Computed values

Crystal	System	Theory	Remark	Bulk-based electron affinity of the surface with the higher vacuum level [eV]	χ (bulk CBM, lower-E_vac side) [eV]
unsupported 5-cation-layer Hf₀.₅Zr₀.₅O₂ (101) slab cleaved from the tetragonal P42/nmc phase	orientation given in the axes of a 3.6 × 3.6 × 5.2 Å cell, Hf planes alternating with Zr planes, 3 NH₃ per surface, in-plane cell area 45 Å²	r2SCAN+rVV10	not checked against measurements; it may have no barrier to the lower form; sensitive to the arrangement of H; only metastable; the k-mesh can miss a band edge	0.40	0.32